DFT results

- niobium molybdenum germanide (NbMoGe2) [P3m1, no. 156]: DFT (PBEsol) C33 294.8 GPa, C44 152.8 GPa, Voigt-Reuss-Hill Poisson ratio ν_VRH 0.377
- Sc2MnAuC [P4/mmm]: DFT (PBEsol) (remark: not the ground state) C33 192.3 GPa, C44 59.73 GPa, Voigt-Reuss-Hill Poisson ratio ν_VRH 0.068, speed of sound (longitudinal, polycrystalline) 4.598 km/s, vt (polycrystal) 3.130 km/s, Debye temperature (elastic) 410.6 K
- Au1 F6 Sb1 [R-3, no. 148]: HSE06 hybrid DFT C33 10.01 GPa, C44 1.23 GPa, Voigt-Reuss-Hill Poisson ratio ν_VRH 0.384, speed of sound (longitudinal, polycrystalline) 1.066 km/s, vt (polycrystal) 0.463 km/s, Debye temperature (elastic) 58.01 K
- Y-Ir-Zn compound Y2Ir3Zn [R-3m, no. 166]: DFT (PBEsol) C33 288.4 GPa, C44 47.16 GPa, direction-averaged Drude plasma frequency 3.656 eV, in-plane Drude plasma frequency 3.463 eV, Drude plasma frequency for light polarized along c 4.014 eV, product of resistivity and electron mean free path, averaged over directions 14.18 10⁻¹⁶ Ω m²
- titanium tin platinum telluride (TiSnPtTe6) [P3m1, no. 156]: rVV10 C33 45.75 GPa, C44 8.01 GPa, Voigt-Reuss-Hill Poisson ratio ν_VRH 0.348
- C5 Si3 Zr2 [I-4m2, no. 119]: DFT (PBEsol) C33 307.7 GPa, C44 10.66 GPa, Voigt-Reuss-Hill Poisson ratio ν_VRH 0.399
- ordered InP0.25Sb0.75 [P3m1, no. 156]: DFT (PBEsol) C33 92.21 GPa, C44 17.84 GPa, Voigt-Reuss-Hill Poisson ratio ν_VRH 0.303, empirical Vickers hardness estimate 3.178 GPa, speed of sound (longitudinal, polycrystalline) 3.677 km/s, vt (polycrystal) 1.954 km/s
- K-Sr-Ca compound KSr2Ca3 [P4/mmm, no. 123]: DFT (PBEsol) C33 16.91 GPa, C44 10.04 GPa, Drude plasma frequency for light polarized along c 2.159 eV, product of resistivity and electron mean free path, averaged over directions 28.75 10⁻¹⁶ Ω m², ρ × λ parallel to the c axis 35.03 10⁻¹⁶ Ω m², Voigt-Reuss-Hill Poisson ratio ν_VRH 0.276
- F1 Ga1 O4 W1 [P4/nmm, no. 129]: DFT (PBEsol) C33 116.3 GPa, C44 36.82 GPa, max. Γ phonon freq. (computed cell) 1014 cm⁻¹, Voigt-Reuss-Hill Poisson ratio ν_VRH 0.300, speed of sound (longitudinal, polycrystalline) 5.197 km/s, vt (polycrystal) 2.778 km/s
- AlB3N3P [R3m]: GFN1-xTB (tight binding) C33 532.0 GPa, C44 90.75 GPa, Voigt-Reuss-Hill Poisson ratio ν_VRH 0.258, speed of sound (longitudinal, polycrystalline) 10.84 km/s, vt (polycrystal) 6.193 km/s, Debye temperature (elastic) 991.6 K
- lanthanum tin sulfide (La4SnS3) [I4/mmm, no. 139]: DFT (PBEsol) C33 191.5 GPa, C44 22.81 GPa, max. Γ phonon freq. (computed cell) 272.6 cm⁻¹, Voigt-Reuss-Hill Poisson ratio ν_VRH 0.274, speed of sound (longitudinal, polycrystalline) 4.599 km/s, vt (polycrystal) 2.564 km/s
- F1 H2 K3 [P-3m1, no. 164]: DFT (PBEsol) C33 35.23 GPa, C44 15.17 GPa, Voigt-Reuss-Hill Poisson ratio ν_VRH 0.228, speed of sound (longitudinal, polycrystalline) 4.506 km/s, vt (polycrystal) 2.676 km/s, Debye temperature (elastic) 323.0 K
- TaV2N3 [P63mc]: DFT (PBEsol) C33 527.8 GPa, C44 42.28 GPa, Voigt-Reuss-Hill Poisson ratio ν_VRH 0.385, speed of sound (longitudinal, polycrystalline) 6.492 km/s, vt (polycrystal) 2.810 km/s, Debye temperature (elastic) 422.6 K
- Ba1 Sb2 Te4 [R-3m, no. 166]: rVV10 C33 48.15 GPa, C44 28.43 GPa, Voigt-Reuss-Hill Poisson ratio ν_VRH 0.267
- Ti-Rh-Zn compound Ti3RhZn2 [P4mm, no. 99]: r2SCAN meta-GGA C33 165.0 GPa, C44 110.1 GPa, Voigt-Reuss-Hill Poisson ratio ν_VRH 0.314
- Sr-Li-Bi compound SrLiBi [P-6m2, no. 187]: DFT (PBEsol) C33 64.08 GPa, C44 14.15 GPa, Voigt-Reuss-Hill Poisson ratio ν_VRH 0.216, speed of sound (longitudinal, polycrystalline) 3.212 km/s, vt (polycrystal) 1.932 km/s, Debye temperature (elastic) 206.0 K